First-principles data

| Compound | Symmetry | System | Method | Calculated energy gap [eV] | lab value |
|---|---|---|---|---|---|
| Ag2SiSe3 | Cmc21 | - | HSE06 | 1.59 | - |
| As₅P | - | nanosheet, isotropic in-plane strain of +0.75% | HSE06 | 0.91 | - |
| PtNb₂S₆ | P1̄ | C2/m-type ordering | r2SCAN+D3(BJ) | 0.00 | - |
| Li₄HF₃ | Pm3̄m | uniaxial [111] strain of +0.75% | WC | 6.75 | - |
| La₂Bi₄O₈BrCl | I4/mmm | - | HSE06 | 2.10 | - |
| Pb2CdSnSe4 | P3m1 | - | PBE0 | 2.00 | - |
| Ni₃AgSn₃ | Cm | lattice fixed to that of Ni₃CuSn₃ | r²SCAN | 0.00 | - |
| CdHgSSe | P3m1 | - | LDA | 0.00 | - |
| NiCu₃ | Pmm2 | lattice fixed to that of AuCu₃ | HSE06 | 0.00 | unstrained Cu0.75Ni0.25 (alloy, Fm-3m): band gap = 0 eV (metallic, no gap) |
| HgMg₄Se₂Te₃ | R3m | - | evGW0@r2SCAN | 1.86 | - |
| RaPdCl₆ | R3̄m | - | r2SCANh | 1.67 | - |
| C₁₂H₄F₄Cl₂O₂ | P1̄ | P = 2 GPa | M06-SX | 2.42 | - |
| Sc4RuAu2Ga | R-3m | - | HSE06 | 0.00 | - |
| NdAlSi₂ | P3̄m1 | - | HSE06 | 0.00 | - |
| WMoRuCo5 | P1 | - | HISS | 0.00 | - |
| Mo₂STe₃ | P3m1 | P3m1 ordered phase, 22% dissimilar pairs | MS1 | 0.34 | - |